r2SCAN+rVV10 gives the band of the antisymmetric Si-C stretch of CH3 bonded to Si (mixed with the rock of CH3 bonded to Si; one mode per cell) at the reacting site after the step Si-H* + SiMe3Cl → Si-SiMe3* + HCl on Si(100)-(2×1), with one H on each dimer atom (1.2 nm² cell) (remark: the product may have lower forms) a mean bond distance of the stretching bonds of 1.875 Å, a bond-parallel Cartesian force constant k_∥ between the two bonded atoms of 14.0 eV/Å² and a proportion of the band due to the named motion of 54 %.
rev-vdW-DF2 gives the band of the Si-O stretch of O bonded to two Al and Si (mixed with the bend of OH bonded to two Al; skeletal bend at Si bonded to three C and O; one mode per cell) at the reacting site before the step O-SiMe3* + AlMe3 → O-AlMe2* + SiMe4 (earlier: SiMe3(NMe2) binds at O-H and loses NMe2 as HNMe2) on hydroxyl-terminated α-Al2O3(0001) (15.3 μ-OH/nm²) (1.4 nm² supercell) a mean bond distance of the stretching bonds of 1.666 Å.
HSE06-D3(BJ) gives the band of the Hf-O stretch of O bonded to Hf and O (mixed with the bend of OH bonded to Hf and Si; 2 modes per cell) at the reacting site after the step O-HfCl3* + H2O2 → O-HfCl2(OOH)* + HCl (earlier: HfCl4 binds at O-H and loses Cl as HCl) on hydroxylated α-cristobalite SiO2(101) (single silanols, 4.9 OH/nm²) (1.6 nm² supercell) (remark: the product may have lower forms) a mean bond distance of the stretching bonds of 2.036 Å.
rev-vdW-DF2 gives the band of the symmetric C-H stretch of CH3 bonded to Al (one mode per cell) at the reacting site before the step AlMe2* → AlMe* + Me* (earlier: AlMe3 monomer dissociates at its bond to Me) on Ru(0001) with no preadsorbed species (1.0 nm² supercell) (remark: one Me had left the Al atom beforehand, which the equation doesn't show; other bonds also changed, which the equation doesn't show) a mean bond distance of the stretching bonds of 1.103 Å.
rev-vdW-DF2 gives the band of the N-H stretch of hydrogen-bonded NH2 bonded to Si (the higher in wavenumber of 2 such; one mode per cell) at the reacting site after the step N-HfCl(NH2)2* + NH3 → N-Hf(NH2)3* + HCl (earlier: HfCl4 binds at N-H and loses Cl as HCl, then NH3 replaces the grafted group's Cl with NH2, releasing HCl (twice)) on β-Si3N4(0001) with surface densities of 6.0 nm⁻² for NH2 and 6.0 nm⁻² for NH (1.5 nm² supercell) (remark: the product may have lower forms) a mean bond distance of the stretching bonds of 1.034 Å.
rev-vdW-DF2 gives the band of the N-C stretch of CH3 bonded to N (mixed with the N-C stretch of CH2 bonded to C and N; the higher in wavenumber of 2 such; 3 modes per cell) at the reacting site after the step O-H* + Hf(NEtMe)4 → O-Hf(NEtMe)3* + HNEtMe on Ge(100)-(2×1) surface made up of H–Ge–Ge–OH dimers with all OH groups on one side of the row (1.3 nm² supercell) (remark: the product may have lower forms) a mean bond distance of the stretching bonds of 1.458 Å.
GGA-PBEsol predicts that the band of the O-H stretch of hydrogen-bonded OH bonded to three La (one mode per cell) at the reacting site after the step O-H* + O-HfCl3* → (O)2HfCl2* + HCl (earlier: HfCl4 binds at O-H and loses Cl as HCl) on La2O3(0001) (hexagonal, hydroxylated, 10.0 OH/nm²) (1.2 nm² supercell) (remark: one of several forms of this termination; the product may have lower forms) has a mean bond distance of the stretching bonds of 0.997 Å.
GGA-PBEsol gives the band of the antisymmetric C-H stretch of CH3 bonded to Al (2 modes per cell) at the reacting site after the step AlMe2* → AlMe* + Me* (earlier: AlMe3 monomer dissociates at its bond to Me) on bare amorphous InGaZnO4 (1.2 nm² supercell) (remark: one small patch, and a learned potential made the glass; the product may have lower forms) a mean bond distance of the stretching bonds of 1.104 Å.
rev-vdW-DF2 predicts that the band of the symmetric C-H stretch of CH3 bonded to Si (3 modes per cell) at the reacting site after the step SiMe3(NMe2) → SiMe3* + NMe2* on bare β-Ga2O3(010) (1.4 nm² cell) (remark: the product may have lower forms) has a mean bond distance of the stretching bonds of 1.105 Å.
r2SCAN+rVV10 predicts that the band of the symmetric Si-C stretch of CH3 bonded to Si (one mode per cell) at the reacting site after the step SiMe3(NMe2) → SiMe3* + NMe2* on W(110), with half a layer of O in threefold hollows (2×1) (1.1 nm² cell) (remark: the product may have lower forms) has a mean bond distance of the stretching bonds of 1.859 Å and a bond-parallel Cartesian force constant k_∥ between the two bonded atoms of 15.1 eV/Å².
rev-vdW-DF2 gives the band of the C-C stretch of CH bonded to two C and Rh (mixed with the skeletal bend at Rh bonded to two C and 9 Rh; the 2nd highest in wavenumber of 3 such; one mode per cell) at the reacting site after the step RuCp2 → Ru(C5H5)* + C5H5* on Rh(111) with no preadsorbed species (1.0 nm² supercell) (remark: the product may have lower forms) a mean bond distance of the stretching bonds of 1.473 Å.
r2SCAN+rVV10 predicts that the band of the O-H stretch of weakly hydrogen-bonded OH bonded to two Hf (the lower in wavenumber of 2 such; one mode per cell) at the reacting site after the step O-H* + (O)2HfCl2* → (O)3HfCl* + HCl (earlier: HfCl4 binds at O-H and loses Cl as HCl, then the grafted group loses Cl as HCl to another O-H; one surface proton had also moved) on hydroxylated monoclinic HfO2(001) slab carrying 7.6 bridging OH groups per square nanometer (1.1 nm² supercell) (remark: the product may have lower forms) has a mean bond distance of the stretching bonds of 0.971 Å, a bond-parallel Cartesian force constant k_∥ between the two bonded atoms of 45.4 eV/Å² and a d_HB(H···O) of 2.36 Å.
GGA-PBEsol predicts that the band of the Mo-Cl stretch of Cl bonded to Mo (mixed with the Al-Cl stretch of Cl bonded to Al and Mo; one mode per cell) at the reacting site after the step MoO2Cl2 → MoO2Cl* + Cl* on bare Al(111) (1.1 nm² cell) (remark: the product may have lower forms) has a mean bond distance of the stretching bonds of 2.305 Å.
r2SCAN+rVV10 gives the band of the O-H stretch of weakly hydrogen-bonded OH bonded to Al (one mode per cell) at the reacting site after the step O-H* + HfCl4 → O-HfCl3* + HCl on (10-10) face of AlN whose topmost Al atoms each carry one OH and whose topmost N atoms each carry one H (0.9 nm² supercell) (remark: the product may have lower forms) a mean bond distance of the stretching bonds of 0.961 Å, a bond-parallel Cartesian force constant k_∥ between the two bonded atoms of 50.3 eV/Å² and a d_HB(H···O) of 2.59 Å.
r2SCAN+rVV10 predicts that the band of the S-H stretch of hydrogen-bonded SH2 bonded to Zn (one mode per cell) at the reacting site before the step S-H* + SiMe3(NMe2) → S-SiMe3* + HNMe2 on one-third dissociated H2S monolayer on zinc-blende ZnS(110) (one molecule per surface Zn, fragments SH and H) (1.2 nm² supercell) has a mean bond distance of the stretching bonds of 1.375 Å, a bond-parallel Cartesian force constant k_∥ between the two bonded atoms of 18.5 eV/Å² and a d_HB(H···S) of 2.25 Å.
r2SCAN+rVV10 gives the band of the O-H stretch of OH bonded to Si (one mode per cell) on amorphous Si2N2O at surface coverages of 1.7 nm⁻² for NH2, 3.4 nm⁻² for OH and 3.4 nm⁻² for NH (1.2 nm² supercell) (remark: one small patch, and a learned potential made the glass) a mean bond distance of the stretching bonds of 0.963 Å and a bond-parallel Cartesian force constant k_∥ between the two bonded atoms of 49.6 eV/Å².
r2SCAN+rVV10 predicts that the band of the Si-H stretch of SiH bonded to two C and Si (one mode per cell) beside the reacting site before the step C2H2(g) → C2H2* (at the two atoms of one dimer (bare Si and bare Si)) on 3C-SiC(001) 2×1, H-terminated except at the reacting site (1.5 nm² supercell) has a mean bond distance of the stretching bonds of 1.482 Å and a bond-parallel Cartesian force constant k_∥ between the two bonded atoms of 16.7 eV/Å².
r2SCAN+rVV10 predicts that the band of the C-C stretch of CH bonded to two C and Ru (mixed with the C-C stretch of CH2 bonded to two C; bend of CH bonded to two C and Ru; the higher in wavenumber of 2 such; 2 modes per cell) at the reacting site after the step Ru(EtCp)2 → C14H17Ru* + H* (Ru(EtCp)2 dissociates at a C-H bond of an ethyl's CH3) on Ir(111) with no preadsorbed species (1.0 nm² supercell) (remark: the product may have lower forms) has a mean bond distance of the stretching bonds of 1.428 Å, a bond-parallel Cartesian force constant k_∥ between the two bonded atoms of 27.4 eV/Å² and a proportion of the band due to the named motion of 33 %.